Simulation summary

Q: What does r2SCAN+D3(BJ)+SOC give for Pd2Sn [Pnma]?
A: The density of states within about 0.4 eV of the Fermi level is 0.332 states/eV per atom.

Task: estimate the rev-vdW-DF2 result for an isolated sheet of orthorhombic Mo1 S1 Te1 [Imm2] (1L).
Answer: ionization potential 5.38 eV

Task: estimate the r2SCAN+rVV10 result for the (111) surface plane of cubic Pd1 Zn3 [Pm-3m] (8.8 Å thin film) (remark: doubtful: it includes the strain energy of another functional's geometry).
Answer: surface energy 1.30 J/m²

Q: What does sX-LDA give for the (100) surface plane of tetragonal Na1 Rb1 S1 [P4/nmm] (11.6 Å thin film)?
A: The ionization potential is 4.18 eV.